| Compound | Space group | System | Theory | Remark | Result |
|---|---|---|---|---|---|
| SiO2(101) (α-cristobalite, single SiOH: 4.9 nm⁻²) | - | C atom (in C6H18N3V; bonded to 3 H and N; one of 6 alike) of the adsorbed product of the step O-H* + V(NMe2)4 → O-V(NMe2)3* + HNMe2, surface coverage 0.61 nm⁻² | PBEsol ΔSCF on r2SCAN+rVV10 geometries | not checked against measurements; the product may have lower forms | C 1s chemical shift referenced to the carbon atom bonded to 4 H in the free CH4 molecule 0.06 eV |
| bare Ru(0001) | - | C atom (in C14H18Ru; bonded to H, 2 C and Ru; one of 4 alike) of reacted Ru(EtCp)2 (rearranged), coverage 0.99 per nm² | RPBE ΔSCF on r2SCAN+rVV10 geometries | not checked against measurements; other products may be lower | core-level C 1s binding-energy shift (relative to C bonded to H, 2 C and Ru in gaseous Ru(EtCp)2, a mean over 8 such atoms, after adding the adsorbate-free surface's work function) -0.42 eV |
| bare AlN(10-10) | - | C atom (in C6H16NSi; bonded to H, 2 C and N; one of 2 alike) of reacted SiH3(NiPr2) (split into C6H16NSi (on Al and N) and H (on Al)), coverage 1.08 per nm² | HSE06 ΔSCF on r2SCAN+rVV10 geometries | not checked against measurements; other products may be lower | core-level C 1s binding-energy shift (relative to C bonded to H, N and 2 C in gaseous SiH3(NiPr2)) 0.26 eV |
| H-covered Ge(100)-p(2×1) with all dimers doubly occupied (one H per dimer Ge) | - | C atom (in C4H10AlO; bonded to H, O and 2 C) of the adsorbed product of the step Ge-H* + AlMe2(OiPr) → Ge-AlMe(OiPr)* + CH4, surface coverage 0.78 nm⁻² | PBEsol ΔSCF on r2SCAN+rVV10 geometries | not checked against measurements; the product may have lower forms | carbon 1s core-electron binding energy shift (ΔCEBE) relative to C bonded to H, O and 2 C in gaseous (CH3)2AlOCH(CH3)2 -1.09 eV |
| uncovered (111) face of copper | - | C atom (bonded to 3 H and As; one of 3 alike) of intact adsorbed AsMe3, surface coverage 1.14 nm⁻² | PBEsol ΔSCF on r2SCAN+rVV10 geometries | not checked against measurements; the hole is probably overscreened in this small cell | core-level C 1s binding-energy shift (relative to C bonded to 3 H and As in gaseous AsMe3, after adding the adsorbate-free surface's work function) -0.54 eV |
| uncovered (110) face of molybdenum | - | C atom (in CH3; bonded to 3 H, and to 3 Mo of the surface) of reacted SiMe3F (split into C2H6FSi (on Mo) and CH3 (on Mo)), surface coverage 0.89 nm⁻² | r2SCAN ΔSCF on r2SCAN+rVV10 geometries | not checked against measurements; other products may be lower | core-level C 1s binding-energy shift (relative to C bonded to 3 H and Si in gaseous SiMe3F, after adding the adsorbate-free surface's work function) -1.34 eV; initial-state part of the C 1s shift (relative to C bonded to 3 H and Si in gaseous SiMe3F, after adding the adsorbate-free surface's work function) 2.11 eV; final-state (screening) part of the C 1s shift (relative to C bonded to 3 H and Si in gaseous SiMe3F, after adding the adsorbate-free surface's work function) -3.45 eV |
| 4H-silicon carbide | P6_3mc | complex of a Si-on-C antisite and a Si-on-C antisite, 4H polytype, charge 0, on the C site with 4 Si at 1.89 Å and the C site with 4 Si at 1.88 to 1.90 Å, atom: C with 4 Si at 1.86 to 1.89 Å, 5.4 Å from the defect | PBEsol ΔSCF on r2SCAN geometries | such values missed their lab check | C 1s binding energy shift with respect to the corresponding site in the pristine bulk -0.13 eV; C 1s core-level shift with respect to the site-averaged pristine bulk value -0.10 eV |
| clean In0.5Ga0.5As(110) | - | C atom (bonded to H and 2 C) of intact adsorbed acetylacetone (enol), surface coverage 0.69 nm⁻² | HSE06 ΔSCF on r2SCAN+rVV10 geometries | not checked against measurements; the alloy is an ordered stand-in; less sure, as electrons probably drifted into a level that the hole pulls down | C 1s binding energy shift relative to C bonded to H and 2 C in gas-phase acetylacetone -0.14 eV |
| fluorinated bixbyite-type In2O3(111) with 3.4 F atoms/nm² in bridge sites | - | C atom (in C5H7O2; bonded to 3 H and C; one of 2 alike) of reacted acetylacetone (enol) (split into C5H7O2 (on In) and H (on O)), surface coverage 0.56 nm⁻² | HSE06 ΔSCF on r2SCAN+rVV10 geometries | not checked against measurements; other products may be lower | C 1s core-level shift relative to C bonded to 3 H and C in gas-phase Hacac, averaged over 2 such atoms -0.82 eV |
| bare (010) β-Ga2O3 | - | C atom (in C2H6N; bonded to 3 H and N; one of 2 alike) of the adsorbed product of the step Hf(NMe2)4 → Hf(NMe2)3* + NMe2*, surface coverage 0.73 nm⁻² | PBEsol ΔSCF on r2SCAN+rVV10 geometries | not checked against measurements; the surface is metastable, as it has a lower form; the product may have lower forms | core-level C 1s binding-energy shift relative to C bonded to 3 H and N in gaseous Hf(NMe2)4, a mean over 8 such atoms 0.30 eV |
| Si(100)-(2×1), with one NH2 and one H on each dimer, and every NH2 on the same side of the row | - | C atom (in C5H8O2; bonded to 3 H and C; one of 2 alike) of reacted acetylacetone (enol) (inserted into a surface Si-Si bond), coverage 0.85 per nm² | HSE06 ΔSCF on r2SCAN+rVV10 geometries | not checked against measurements; other products may be lower | C 1s core-level shift relative to C bonded to 3 H and C in gas-phase Hacac, averaged over 2 such atoms -1.66 eV |
| bare Rh(111) | - | C atom (in CO; bonded to O, and to 3 Rh of the surface) of the adsorbed product of the step Ni(CO)4 → Ni(CO)3* + CO*, coverage 1.01 per nm² | RPBE ΔSCF on r2SCAN+rVV10 geometries | not checked against measurements; the product may have lower forms | C 1s BE shift (adsorbate-free surface WF added, ref. C bound to O and Ni in Ni(CO)4 gas) -3.48 eV |